1. monoclinic ZnNaPO₄ (space group #14), Na-on-Zn antisite: DD-RSH-CAM (remark: further charges may be stable) transition level above valence band (0/-1) 2.93 eV, transition level below conduction band (0/-1) 6.08 eV
2. tetragonal Bi₂Ca₄O (space group #139), Te incorporated on the Bi sublattice: r2SCAN+rVV10 with HSE06 band edges transition level above valence band (+1/0) 1.42 eV, transition level below conduction band (+1/0) 0.01 eV
3. monoclinic Au₂Se₄O₁₁ (space group #15), Cl incorporated on the O sublattice, Wyck. 8f, x/a = 0.13, y/b = 0.05, z/c = 0.75: DD-RSH-CAM (remark: further charges may be stable) transition level above valence band (+1/0) 2.63 eV, transition level below conduction band (+1/0) 1.59 eV
4. tetragonal Sn₂HgMgP₄ (space group #82), vanadium incorporated on the Sn sublattice, 2d site at (0, 0.5, 0.75): r2SCAN+rVV10 with HSE06 band edges transition level above valence band (+1/0) 0.29 eV, transition level below conduction band (+1/0) 1.06 eV, transition level above valence band (0/-1) 0.75 eV, transition level below conduction band (0/-1) 0.60 eV
5. fluorite CaF₂, Y incorporated on the Ca sublattice neighboring La incorporated on the Ca sublattice: r2SCAN transition level above valence band (+2/+1) 6.67 eV
6. monoclinic Ca₃Si₈P₁₄ (space group #14), vacant Ca site, Wyck. 4e, frac. coords [0.33, 0.15, 0.83]: HSE06 (remark: further charges may be stable) transition level above valence band (-1/-2) 0.40 eV, transition level below conduction band (-1/-2) 1.13 eV
7. CaFe2O4-type Al₂MgO₄, Be incorporated on the Al sublattice, Wyckoff position 4c at (0.09, 0.25, 0.9): HSE06 (remark: further charges may be stable) transition level above valence band (0/-1) 1.02 eV, transition level below conduction band (0/-1) 6.11 eV
8. tetragonal In₅AgSe₈ (space group #111), In-on-Se antisite, 4n position, fractional coordinates 0.28, 0.28, 0.88: HSE06 transition level above valence band (+1/0) 1.17 eV, transition level below conduction band (+1/0) 0.02 eV
9. cubic perovskite CaCsF₃, interstitial H: r2SCAN with HSE06 band edges transition level above valence band (+1/-1) 6.11 eV, transition level below conduction band (+1/-1) 3.13 eV
10. monoclinic Sc₃YSe₆ (space group #11), vacant Y site: r2SCAN with HSE06 band edges transition level above valence band (0/-1) 0.03 eV, transition level below conduction band (0/-1) 1.14 eV, transition level above valence band (-1/-3) 0.41 eV, transition level below conduction band (-1/-3) 0.76 eV
11. triclinic Pr₃Rb₃P₄S₁₆ (space group #2), vacant Pr site, site multiplicity 2, Wyckoff letter i, coordinates 0.25, 0.47, 1.0: r2SCAN+rVV10 with HSE06 band edges (remark: further charges may be stable; 4f levels left out) transition level above valence band (+3/+1) 0.26 eV, transition level below conduction band (+3/+1) 3.01 eV, transition level above valence band (+1/-1) 1.05 eV, transition level below conduction band (+1/-1) 2.22 eV, transition level above valence band (-1/-2) 1.78 eV, transition level below conduction band (-1/-2) 1.49 eV
12. stannite SnCdCu₂Se₄ (space group #121), In incorporated on the Cd sublattice: r2SCAN with HSE06 band edges (remark: further charges may be stable) transition level above valence band (+1/0) 0.60 eV, transition level below conduction band (+1/0) 0.00 eV
13. tetragonal AlN (space group #136), Ti incorporated on the Al sublattice: HSE06 transition level above valence band (+1/0) 3.35 eV, transition level below conduction band (+1/0) 1.86 eV, transition level above valence band (0/-1) 5.01 eV, transition level below conduction band (0/-1) 0.20 eV
14. olivine-type Al₂MgS₄, Li incorporated on the Mg sublattice: DD-RSH-CAM (remark: further charges may be stable) transition level above valence band (+1/-1) 1.00 eV, transition level below conduction band (+1/-1) 3.73 eV
15. orthorhombic ThSrBr₆ (space group #51), Tm incorporated on the Th sublattice: r2SCAN+rVV10 with HSE06 band edges (remark: further charges may be stable; 4f levels left out) transition level above valence band (0/-1) 0.97 eV, transition level below conduction band (0/-1) 2.84 eV
16. Si2N2O (space group Cmc21), C on N's site next to P on Si's site: PBE0 transition level above valence band (+1/0) 1.81 eV, transition level above valence band (0/-2) 6.06 eV
17. MgCdSi2As4 (space group I-4), O on As's site: HSE06 transition level above valence band (+1/0) 0.79 eV, transition level below conduction band (+1/0) 1.09 eV, transition level above valence band (0/-1) 1.02 eV, transition level below conduction band (0/-1) 0.86 eV
18. monoclinic Ba₂GeAs₂ (space group #14), O incorporated on the As sublattice, Wyck. 4e, frac. coords [0.24, 0.6, 0.66]: HSE06 transition level above valence band (+1/-1) 0.51 eV, transition level below conduction band (+1/-1) 0.40 eV
19. anatase (TiO₂), Y incorporated on the Ti sublattice neighboring Y incorporated on the Ti sublattice: HSE06 transition level above valence band (0/-1) 1.09 eV, transition level below conduction band (0/-1) 2.56 eV, transition level above valence band (-1/-2) 1.11 eV, transition level below conduction band (-1/-2) 2.54 eV
20. orthorhombic Fe₂MoP₁₂ (space group #60), Se incorporated on the P sublattice, 8d site (0.09, 0.44, 0.36): r2SCAN with HSE06 band edges (remark: further charges may be stable) transition level above valence band (+1/0) 0.62 eV, transition level below conduction band (+1/0) 0.02 eV
21. monoclinic SnAl₄Se₇ (space group #7), In incorporated on the Sn sublattice: r2SCAN+rVV10 with HSE06 band edges transition level above valence band (+1/0) 0.98 eV, transition level below conduction band (+1/0) 2.23 eV, transition level above valence band (0/-1) 1.15 eV, transition level below conduction band (0/-1) 2.06 eV
22. chalcopyrite GaAgSe₂, Ga-on-Ag antisite: r2SCAN+rVV10 with HSE06 band edges (remark: further charges may be stable) transition level above valence band (+2/+1) 0.96 eV, transition level below conduction band (+2/+1) 0.48 eV, transition level above valence band (+1/0) 0.99 eV, transition level below conduction band (+1/0) 0.44 eV
23. hexagonal BaGaBO₃F₂ (space group #176), vacant B site: HSE06 transition level above valence band (+2/+1) 1.78 eV, transition level below conduction band (+2/+1) 5.43 eV, transition level above valence band (+1/-1) 3.08 eV, transition level below conduction band (+1/-1) 4.13 eV, transition level above valence band (-1/-3) 4.27 eV, transition level below conduction band (-1/-3) 2.94 eV
24. orthorhombic ZnHgS₂ (space group #31), S-on-Hg antisite: r2SCAN with HSE06 band edges (remark: further charges may be stable) transition level above valence band (+2/+1) 0.26 eV, transition level below conduction band (+2/+1) 1.23 eV, transition level above valence band (+1/0) 0.57 eV, transition level below conduction band (+1/0) 0.92 eV, transition level above valence band (0/-2) 1.22 eV, transition level below conduction band (0/-2) 0.27 eV
25. orthorhombic BiSbS₃ (space group #62), vacant S site, Wyckoff position 4c at (0.32, 0.25, 0.21): r2SCAN+rVV10 with HSE06 band edges (remark: further charges may be stable) transition level above valence band (+2/0) 1.08 eV, transition level below conduction band (+2/0) 0.77 eV
26. PbFCl-type NdOCl, interstitial H: r2SCAN with HSE06 band edges (remark: 4f levels left out) transition level above valence band (+1/-1) 4.06 eV, transition level below conduction band (+1/-1) 2.00 eV
27. monoclinic Ga₂O₃, Sn incorporated on the Ga sublattice neighboring N incorporated on the O sublattice: r2SCAN transition level above valence band (+2/+1) 0.08 eV, transition level above valence band (+1/0) 0.97 eV
28. low carnegieite (AlNaSiO₄), Al-on-Si antisite, crystallographic site 4a located at 0.22, 0.05, 0.37: r2SCAN with HSE06 band edges transition level above valence band (0/-1) 1.78 eV, transition level below conduction band (0/-1) 4.74 eV
29. monoclinic BaB₂F₈ (space group #12), vacant B site: r2SCAN with HSE06 band edges transition level above valence band (-2/-3) 5.86 eV, transition level below conduction band (-2/-3) 4.77 eV
30. monoclinic ScNa₃F₆ (space group #14), S incorporated on the F sublattice, Wyck. 4e, frac. coords [0.25, 0.71, 0.42]: DD-RSH-CAM (remark: further charges may be stable) transition level above valence band (+3/+1) 6.05 eV, transition level below conduction band (+3/+1) 7.88 eV, transition level above valence band (+1/0) 7.12 eV, transition level below conduction band (+1/0) 6.81 eV, transition level above valence band (0/-1) 8.36 eV, transition level below conduction band (0/-1) 5.58 eV
31. o-HfO₂ (space group #29), interstitial H neighboring Zr incorporated on the Hf sublattice: r2SCAN transition level above valence band (+1/-1) 3.20 eV
32. Ge2TeSe (space group Pm), Pr on Ge's site, site 1a at 0 0 0: r2SCAN+rVV10 with HSE06 band edges (remark: 4f levels left out) transition level above valence band (+1/0) 0.20 eV, transition level below conduction band (+1/0) 0.00 eV